Simulation summary

AgInTe2 (space group R3m, #160), temperature: 300, bands: hse06; Boltzmann transport at a constant relaxation time (r²SCAN's bands fitted to HSE06's, with spin-orbit coupling); undoped Seebeck coefficient at 300 K -35 μV K⁻¹
Hf2NbAl (space group Cmcm, #63); r2SCAN; total magnetic moment per atom 0.0 μB/atom
In4GaN5 (space group I-4, #82), (130) facet; r²SCAN+rVV10; surface formation energy 2.2 J/m2
La2NiSe2S2 (space group I4/mmm, #139); PBEsol; average volume per atom 21 Å3/atom
Sc3SeS3 (space group Cm), wavelength: 1000, thickness: 10; r²SCAN, from the optical spectrum; intraband plasma energy ħω_p 2.11 eV
Ba2GaAl3S8 (space group Pm, #6); r2SCAN; crystallographic density Dx 3.13 g/cm3; decomposition energy (negative if stable) 1 meV per atom; cohesive energy per atom 4.59 eV/atom
Tl2Ba2Mg11Sb2F34 (space group P-1, #2); r2SCAN; κ_lat along the highest-conductivity axis (T = 300 K, r²SCAN) 1.11 W/m-K
BaCuOSe (space group Cmme, #67); r2SCAN (remark: the magnetic order is undecided); highest magnetic moment on any atom 0.45 μB; volume magnetization μ0M 0.06 T; Fermi-level spin polarization magnitude 16 %; ferromagnetic stabilization energy relative to the lowest competing magnetic order 3 meV per magnetic atom
Rb3AgBa4Hf4Nb4O24 (space group P-43m, #215), temperature: 300; Boltzmann equation in PET-MAD, on a structure that the potential relaxed and DFT didn't; fraction of the scattering of heat-carrying phonons arising from four-phonon (4ph) processes at 300 K in a Boltzmann transport calculation with a machine learning interatomic potential (MLIP) 9.1 %; phonon MFP at 50% of cumulative κL at 300 K from the Boltzmann transport equation with an MLIP 5.5 nm; lattice thermal conductivity along the a axis at 300 K from the Boltzmann transport equation with a machine learning interatomic potential 3.46 W/m-K; MLIP-BTE κl ∥ b at 300 K 3.46 W/m-K; c-axis lattice thermal conductivity at 300 K from the Boltzmann transport equation with a machine-learned potential 3.46 W/m-K
Si3As11 (space group Pm); r²SCAN+rVV10; total magnetic moment per atom 0.0 μB/atom
GaAl4N5 (space group I-4m2, #119), temperature: 300, grain: 20; Boltzmann equation in PET-MAD, on a structure that the potential relaxed and DFT didn't; relative weight of the Wigner coherence term in κ_lat at 300 K (BTE with an ML interatomic potential) 0.12 %; fraction of the scattering of heat-carrying phonons arising from four-phonon (4ph) processes at 300 K in a Boltzmann transport calculation with a machine learning interatomic potential (MLIP) 1.9 %; phonon MFP at 50% of cumulative κL at 300 K from the Boltzmann transport equation with an MLIP 146.1 nm; lattice thermal conductivity along the a axis at 300 K from the Boltzmann transport equation with a machine learning interatomic potential 147.86 W/m-K; MLIP-BTE κl ∥ b at 300 K 147.86 W/m-K; c-axis lattice thermal conductivity at 300 K from the Boltzmann transport equation with a machine-learned potential 66.70 W/m-K
NdNiGe3 (space group Cmmm, #65), (131) facet, non-spin-polarized; r2SCAN; work function φ 3.9 eV
hexagonal WSi2 (space group P6222); HSE06; calculated smallest valence-to-conduction band separation at the same k-point 1.14 eV
C14 MgCo2 (space group P6_3/mmc, #194); r2SCAN; total magnetic moment per atom 1.1 μB/atom
Sc2AlZr2N5 (space group C2/m), spin-orbit: if heavy; r2SCAN; r2SCAN resistivity of a square wire of width 8 nm at 300 K, including any spin-orbit correction 34.0 micro-ohm cm
MgV2O5 (space group Cmcm, #63), temperature: 300; Boltzmann equation in PET-OMat, on a structure that the potential relaxed and DFT didn't; relative weight of the Wigner coherence term in κ_lat at 300 K (BTE with an ML interatomic potential) 8.69 %; fraction of the scattering of heat-carrying phonons arising from four-phonon (4ph) processes at 300 K in a Boltzmann transport calculation with a machine learning interatomic potential (MLIP) 20.1 %; phonon MFP at 50% of cumulative κL at 300 K from the Boltzmann transport equation with an MLIP 17.3 nm; lattice thermal conductivity along the a axis at 300 K from the Boltzmann transport equation with a machine learning interatomic potential 6.14 W/m-K; MLIP-BTE κl ∥ b at 300 K 3.21 W/m-K; c-axis lattice thermal conductivity at 300 K from the Boltzmann transport equation with a machine-learned potential 5.25 W/m-K